HSE06 on r²SCAN+rVV10 geometries predicts that layered hexagonal phase of Al0.75Sc0.25N with a lanthanum cation fraction of 8.33%, constrained to stay flat (unstressed, disorder represented by a single Al32Sc12La4N48 quasirandom cell) (remark: not checked against measurements) has a valence band edge relative to the wurtzite VBM, with levels aligned at the anions of 0.70 eV and a CBO with respect to the wurtzite phase (anion-aligned, positive if higher than in wurtzite) of -0.46 eV. HSE06 on r²SCAN+rVV10 geometries predicts that layered hexagonal phase of Al0.83Sc0.17N with a lanthanum cation fraction of 4.17%, constrained to stay flat (unstressed, disorder represented by a single Al38Sc8La2N48 quasirandom cell) (remark: not checked against measurements) has a valence band edge relative to the wurtzite VBM, with levels aligned at the anions of 0.85 eV and a CBO with respect to the wurtzite phase (anion-aligned, positive if higher than in wurtzite) of -0.09 eV. HSE06 on r²SCAN+rVV10 geometries predicts that zinc blende ZnO doped with Sc on 4.17% of cation sites, charge-compensated by cation vacancies on 2.08% of cation sites (unstressed, disorder represented by a single Zn45Sc2O48 quasirandom cell) (remark: not checked against measurements) has a valence band edge relative to the wurtzite VBM, with levels aligned at the anions of -0.01 eV and a CBO with respect to the wurtzite phase (anion-aligned, positive if higher than in wurtzite) of -0.12 eV. HSE06 on r²SCAN+rVV10 geometries gives layered hexagonal (held flat) Al0.75Sc0.25N with Zn on 2.08% of the cation sites and O on 2.08% of the anion sites (stress-free, one quasi-random Al35Sc12ZnN47O cell) (remark: not checked against measurements) a valence band edge relative to the wurtzite VBM, with levels aligned at the anions of 1.19 eV and a CBO with respect to the wurtzite phase (anion-aligned, positive if higher than in wurtzite) of -0.43 eV. HSE06 on r²SCAN+rVV10 geometries predicts that sphalerite-structure GaN:In (4.17 at.% of cations) (unstressed, disorder represented by a single Ga46In2N48 quasirandom cell) (remark: not checked against measurements) has a valence band edge relative to the wurtzite VBM, with levels aligned at the anions of 0.01 eV and a CBO with respect to the wurtzite phase (anion-aligned, positive if higher than in wurtzite) of -0.19 eV. HSE06 on r²SCAN+rVV10 geometries gives rock salt AlN with Mg on 4.17% of the cation sites and Sn on 4.17% of the cation sites (stress-free, one quasi-random Al44Mg2Sn2N48 cell) (remark: not checked against measurements) a valence band edge relative to the wurtzite VBM, with levels aligned at the anions of 0.71 eV and a CBO with respect to the wurtzite phase (anion-aligned, positive if higher than in wurtzite) of 0.99 eV. HSE06 on r²SCAN+rVV10 geometries gives rock salt Ga0.75Sc0.25N with In on 8.33% of the cation sites (stress-free, one quasi-random Ga32Sc12In4N48 cell) (remark: not checked against measurements) a valence band edge relative to the wurtzite VBM, with levels aligned at the anions of 0.55 eV and a CBO with respect to the wurtzite phase (anion-aligned, positive if higher than in wurtzite) of -0.30 eV. HSE06 on r²SCAN+rVV10 geometries gives Ca/Ta co-doped rocksalt GaN with 33.3% Ca and 16.7% Ta on the cation sites (unstressed, disorder represented by a single Ga24Ca16Ta8N48 quasirandom cell) (remark: not checked against measurements) a valence band edge relative to the wurtzite VBM, with levels aligned at the anions of -0.55 eV and a CBO with respect to the wurtzite phase (anion-aligned, positive if higher than in wurtzite) of 0.01 eV. HSE06 on r²SCAN+rVV10 geometries gives layered hexagonal phase of Ga0.75Sc0.25N with an indium cation fraction of 12.5%, constrained to stay flat (unstressed, disorder represented by a single Ga30Sc12In6N48 quasirandom cell) (remark: not checked against measurements) a valence band edge relative to the wurtzite VBM, with levels aligned at the anions of 0.71 eV and a CBO with respect to the wurtzite phase (anion-aligned, positive if higher than in wurtzite) of 0.01 eV. HSE06 on r²SCAN+rVV10 geometries gives rock salt-type GaN:Sc (8.33% of cations) (unstressed, disorder represented by a single Ga44Sc4N48 quasirandom cell) (remark: not checked against measurements) a valence band edge relative to the wurtzite VBM, with levels aligned at the anions of 0.36 eV and a CBO with respect to the wurtzite phase (anion-aligned, positive if higher than in wurtzite) of -1.03 eV. HSE06 on r²SCAN+rVV10 geometries gives (Mg, O)-codoped Al0.75Sc0.25N in the layered hexagonal structure (buckling fixed at zero, 4.17% cation and 4.17% anion substitution, respectively) (unstressed, disorder represented by a single Al34Sc12Mg2N46O2 quasirandom cell) (remark: not checked against measurements) a valence band edge relative to the wurtzite VBM, with levels aligned at the anions of 1.09 eV and a CBO with respect to the wurtzite phase (anion-aligned, positive if higher than in wurtzite) of -0.40 eV. HSE06 on r²SCAN+rVV10 geometries predicts that Mg+Zr co-substituted AlN in the zinc blende structure (cation site fractions: Mg 4.17%, Zr 4.17%) (unstressed, disorder represented by a single Al44Mg2Zr2N48 quasirandom cell) (remark: not checked against measurements) has a valence band edge relative to the wurtzite VBM, with levels aligned at the anions of 0.53 eV and a CBO with respect to the wurtzite phase (anion-aligned, positive if higher than in wurtzite) of -1.03 eV.